Computed values

Compound  Symmetry  Case  lab value  Theory  Remark  Result
In3GaS4  P3m1  -  -  PBEsol+D3(BJ)  -  reciprocal of the direction-averaged inverse hole effective mass 0.285 m0
MgC2  P42/mnm  +1.5% equibiaxial strain in (110), other strain components zero  -  vdW-DF-C09  -  reciprocal of the direction-averaged inverse hole effective mass 1.450 m0
Sc6YInAl4N12  Cm  -  -  DFT (r2SCAN)  -  reciprocal of the direction-averaged inverse hole effective mass 1.876 m0
Mg2MoO5  Cmcm  external pressure of 10 GPa  -  GLLB-SC  -  reciprocal of the direction-averaged inverse hole effective mass 1.987 m0
C2H6O6  P21/c  at 6 GPa  -  optPBE-vdW  doubtful  reciprocal of the direction-averaged inverse hole effective mass 1.607 m0
B-V2O5  -  -  -  GLLB-SC  -  reciprocal of the direction-averaged inverse hole effective mass 2.071 m0
Pb2Zn2S3Te  R3m  fixed Pb2Cd2S3Te cell  -  DFT (r2SCAN)  -  reciprocal of the direction-averaged inverse hole effective mass 1.444 m0
BaSnHf2O6  Fm-3m  -  -  DFT (r2SCAN)  -  reciprocal of the direction-averaged inverse hole effective mass 0.905 m0
MgSc2SiSe6  R-3  -  -  OFR2  -  reciprocal of the direction-averaged inverse hole effective mass 0.234 m0
Pb3SSeTe  P3m1  -  -  DFT (PBEsol)  doubtful  reciprocal of the direction-averaged inverse hole effective mass 0.106 m0
K2TiBr4I2  C2/m  -  -  DFT (r2SCAN)  doubtful  reciprocal of the direction-averaged inverse hole effective mass 1.332 m0
NaBaHgBi  F-43m  +1% biaxial strain in the (111) plane  -  MS2  doubtful  reciprocal of the direction-averaged inverse hole effective mass 0.194 m0
Cs4CdZnPb2  C2/m  -  -  DFT (PBEsol)  -  reciprocal of the direction-averaged inverse hole effective mass 0.574 m0
MgCu2SnTe4  I-42m  -  -  DFT (r2SCAN)  -  reciprocal of the direction-averaged inverse hole effective mass 0.166 m0; arithmetic mean of the Voigt and Reuss shear moduli 19.74 GPa; Young's modulus E in the Hill approximation 52.04 GPa; elastic constant C11 62.98 GPa; elastic constant C12 39.88 GPa
Ba2CaUO6  Fm-3m  -  -  optB86b-vdW  doubtful  reciprocal of the direction-averaged inverse hole effective mass 1.787 m0
TiSn3Se8  P-3m1  -  -  r2SCAN+rVV10  doubtful: the gap is so narrow that the bands may be inverted  reciprocal of the direction-averaged inverse hole effective mass 0.702 m0
ZrSn3SSe7  P3m1  -  -  rVV10  doubtful: the gap is so narrow that the bands may be inverted  reciprocal of the direction-averaged inverse hole effective mass 0.538 m0
YScGaN3  Imm2  external pressure of 7.5 GPa  -  LAK  -  reciprocal of the direction-averaged inverse hole effective mass 0.511 m0
Ge3Cl2Br4  P-3m1  under biaxial strain of +2.4% in the (0001) plane  -  rev-vdW-DF2  -  reciprocal of the direction-averaged inverse hole effective mass 1.256 m0; strain energy 4.344 meV/atom; average in-plane normal stress (+ tensile, − compressive) 1.060 GPa
rhombohedral LaAlO3  R-3c  +4.5% shear strain between [0001] and [11-20]  -  DFT (PBEsol)  -  reciprocal of the direction-averaged inverse hole effective mass 1.375 m0; median optical excitation energy 8.855 eV; strain energy 6.413 meV/atom; shear stress component 4.581 GPa
MgHCl  P63/mmc  -  -  DFT (PBEsol)  -  reciprocal of the direction-averaged inverse hole effective mass 0.800 m0
Ca2YSbO6  Fm-3m  -  -  mBJ  doubtful  reciprocal of the direction-averaged inverse hole effective mass 1.671 m0
HgSe  P3221  +2.4% strain along the [1-100] axis, no transverse cell relaxation  unstrained HgSe (zinc blende, F-43m): hole mass 0.78 m_e (single value)  hybrid DFT (HSE06)  doubtful: two programs disagree under PBEsol  reciprocal of the direction-averaged inverse hole effective mass 1.263 m0
Ca2MgS3  P-3m1  -  -  MN15-L  -  reciprocal of the direction-averaged inverse hole effective mass 0.588 m0